α-cristobalite SiO2(101) with 4.9 single silanols per nm², band of the Ru-N stretch of NH bonded to N and Ru (one mode per cell) at the reacting site after the step O-Ru(EtCp)* + N2H4 → O-Ru(NHNH2)* + EtCpH (earlier: Ru(EtCp)(dmpd) binds at O-H and loses dmpd as Hdmpd; dmpd = 2,4-dimethylpentadienyl), 1.6 nm² cell; rev-vdW-DF2 (remark: not checked against measurements; the product may have lower forms; less sure, as it couples to atoms that were held); IR intensity per cell from the dynamic dipole normal to the surface 1.1 km/mol